formula & case & functional & remark & result \\
\hline
Si & substitutional S, charge +1, spin 1/2, about C3v symmetry, nucleus: Si with 4 Si at 2.36 Å, 5.87 Å from the atom with the most spin, mean of 9 alike & DD-PBE0 on HSE06 geometries & the isotropic part lacks core polarization & ²⁹Si Fermi contact term -12.9 MHz; anisotropic part b of the silicon-29 hyperfine interaction (where A∥ = a + 2b) -0.42 MHz \\
bare monoclinic HfO2(-111) & one impact of a neutral 25 eV Ar atom, incident along the normal, aimed at a point 0.1 Å from the middle of the widest gap between the top atoms, on a line that passes 0.30 Å from O 2.0 Å below the top and 1.78 Å from Hf 1.5 Å below the top, slab at 0 K & r2SCAN molecular dynamics & not checked against measurements; one trajectory, not a mean & no. of slab bonds still broken at the end 0.00 \\
hydrogen-covered (100) face of Si$_{0.5}$Ge$_{0.5}$ (2×1 phase, one H bound to each dimer atom) & band of the Ge-H stretch of GeH bonded to two Ge and Si (one mode per cell) at the reacting site after the step Si-H* + Hf(NMe2)4 → Si-Hf(NMe2)3* + HNMe2, A$_{cell}$ = 1.2 nm² & r2SCAN+rVV10 & one random arrangement of the alloy; the product may have lower forms & wave number (harmonic) 2020 cm⁻¹; anharmonic frequency (Morse estimate) 1938 cm⁻¹; harmonic wavenumber ν̃ of the deuterated analogue (D instead of H) 1438 cm⁻¹ \\
H at an interstitial site in amorphous In-Zn oxide (In:Zn = 1:1 at. ratio) & N = 162 atoms, sample 4, E$_F$ − E$_{CBM}$ = 0, with respect to ½H$_2$ & HSE06 (relaxed in HSE06) & a learned potential made the glass; not checked against measurements & formation energy at the energetically preferred site for net charge -1, taking only the hydride form for the -1 state 0.85 eV \\
orthorhombic PdSi & r2SCAN cell and atomic positions, with c > a > b & hybrid DFT (HSE06) & - & (ρ₀λ)_a, constant mean free path 10.9 ×10⁻¹⁶ Ω m²; ρλ along the b axis at constant λ 14.9 ×10⁻¹⁶ Ω m²; ρ₀λ product along c (constant mean free path approximation) 16.6 ×10⁻¹⁶ Ω m²; resistivity times electron mean free path (same λ for all states, from the directional mean of the conductivity) 13.7 ×10⁻¹⁶ Ω m² \\
Ag_2 on α-cristobalite SiO$_2$(101) with 4.9 F/nm² & prior to any reaction with the substrate & DFT (PBEsol) & the same calculation in r2SCAN+rVV10 missed its lab check & energy of the heaped or upright form less the flat-lying form -0.01 eV \\
amorphous In-Ga-Zn-O (In:Ga:Zn = 1:3:6) & O atom (of a hydroxyl; neighbours Zn at 2.04 Å (which has 5 O), Zn at 2.05 Å (4 O), Ga at 2.11 Å (5 O); H at 0.974 Å; 0.97 Å from the defect) at interstitial H (charge -1; as a hydroxyl; nearest metals Zn at 2.5 Å, Zn at 2.6 Å, Zn at 2.7 Å, Ga at 2.8 Å and Ga at 2.8 Å) & DFT (r2SCAN) & such values missed their lab check; a learned potential made the glass; metals trap two of the electrons, and in HSE06 such forms are almost never as stable as charge +1 & ¹⁷O QCC (C_Q) -5.90 MHz; EFG tensor asymmetry 0.40 \\
alpha-BeO & F-for-O substitution & hybrid DFT (HSE06) & the carriers may be the host's own; the host's gap may be too narrow; this method missed its lab check & E(-/+) - E$_{VBM}$ 7.78 eV; E$_{CBM}$ - E(-/+) 1.79 eV \\
α-WC & - & rev-vdW-DF2 & not checked against measurements & enthalpy of formation at 298 K (harmonic approximation) -0.241 eV per atom \\
adlayer of iPr-dad on Al/Co-terminated CoAl(110) & 1.6 nm² cell, iPr-dad: 1,4-diisopropyl-1,4-diazabutadiene & rev-vdW-DF2 & at best metastable in rev-vdW-DF2; a forced packing, past saturation & surface work function at 3.1 adsorbates/nm² 3.35 eV; mean atoms-in-molecules (Bader) net charge per adsorbate at 3.1 per square nanometre -1.41 e \\
amorphous In-Ga-Zn-O (In:Ga:Zn = 1:1:2) & Zn atom (bonded to 4 O at 1.90 to 2.11 Å), defect-free, melt-quenched sample 1 & LAK on r2SCAN geometries & such values missed their lab check; a learned potential made the glass & C_Q (e²qQ/h) of ⁶⁷Zn -24.1 MHz \\
wz-Al$_{0.75}$Sc$_{0.25}$N with a cation-site Lu concentration of 8.33% & zero pressure, one Al$_{32}$Sc$_{12}$Lu$_4$N$_{48}$ SQS, single-domain state & r2SCAN+rVV10 & not checked against measurements & piezoelectric constant e$_{33}$ 2.40 C/m²; piezoelectric constant e$_{31}$ -0.74 C/m²; piezoelectric constant e$_{15}$ -0.27 C/m²; piezoelectric modulus e$_{31}$,f of a laterally clamped film -2.16 C/m² \\
the reaction RuF* + H* → Ru* + HF* on Ru(0001) & - & r2SCAN+rVV10//rev-vdW-DF2 & this method puts whole depositions too far uphill & reaction energy with each species adsorbed separately 1.60 eV \\
bilayer of WSSe (Se-W-S from the bottom) on WSSe (S-W-Se from the bottom) in AbA AcA stacking & site order: bottom to top, uppercase = anion & DFT-LDA & not checked against measurements & total energy relative to the AbA BaB configuration 70.29 meV per unit cell; interlayer gap Δz between the interfacial atomic planes 3.775 Å \\
bare β-Si3N4(0001) & Hf atom (bonded to 4 Cl, and to 3 N of the surface) of intact adsorbed HfCl4, coverage 0.67 per nm² & r2SCAN ΔSCF on r2SCAN+rVV10 geometries & not checked against measurements; the surface is metastable, as it has a lower form; partly dissociated, with a bond stretched by over 18%; less sure, as electrons probably drifted into a level that the hole pulls down; less sure for a transition metal in a compound & E$_B$(Hf 4f7/2) − E$_B$(Hf 4f7/2 of Hf bonded to 4 Cl in gas-phase HfCl$_4$) -1.73 eV; electronic relaxation part of the hafnium 4f7/2 XPS shift, referenced to Hf attached to 4 Cl in HfCl$_4$ vapour -1.59 eV \\
t-ZrO$_2$ (101) slab in vacuum (P42/nmc, 5 cation layers) & indices for (a, b, c) = (3.6, 3.6, 5.2) Å, 2 H$_2$O(ads) per 45 Å² on each side & r2SCAN+rVV10 & not checked against measurements & tensile surface stress along the 7.19 Å in-plane lattice vector (compression negative) 2.85 N/m; diagonal component of the surface stress tensor perpendicular to the 7.19 Å lattice vector (tension taken as positive) 3.38 N/m; magnitude of the surface shear stress along the 7.19 Å cell edge 0.01 N/m \\